Simulation summary

bromine–palladium neutral-atom pair in isolation, minimum-energy electronic state among those found | scalar-relativistic r2SCAN | HOMO energy at 1.3 Å: -5.52 eV | HOMO energy at 1.4 Å: -5.42 eV | HOMO energy at 1.5 Å: -5.40 eV | HOMO energy at 1.6 Å: -5.41 eV | HOMO energy at 1.8 Å: -5.50 eV | HOMO energy at 2 Å: -5.63 eV
free film of brookite (Pbca) TiO2, with water at a chemical potential of -1.5 eV from a free molecule's energy at 0 K, from bulk and surface energies alone | LDA on r2SCAN+rVV10 geometries (remark: the same calculation in r2SCAN+rVV10 missed its lab check; probably wrong, as the bulk phases come out in the wrong order; rough under about 2 nm) | thickness above which it is more stable than the rutile (P42/mnm) phase (at that phase's density): 1.9 nm
low-density amorphous InGaZnO₄ (5.24 g/cm³), O atom (bonded to 1 Ga and 2 Zn; 3.11 Å from the defect) at an O vacancy holding one H (charge +1; as H on metal; the missing O was bonded to 1 In, 2 Ga and 1 Zn; nearest metals Ga at 2.0 Å, Ga at 2.0 Å, Zn at 2.1 Å, In at 2.4 Å and Zn at 3.7 Å) | LAK on r2SCAN geometries (remark: such values missed their lab check; a learned potential made the glass; the structure isn't a minimum in HSE06) | oxygen-17 quadrupolar coupling C_Q: 3.99 MHz
phenol adsorbed on hydroxylated monoclinic ZrO2(-111), with 4.5 bridging OH per nm², coverage 0.75 per nm², intact | ωB97M-V//r2SCAN+rVV10 (remark: not checked against measurements; at best metastable, as a reacted form is lower in r2SCAN+rVV10; a bond of the surface opens) | binding energy to the surface (negative if bound): -1.60 eV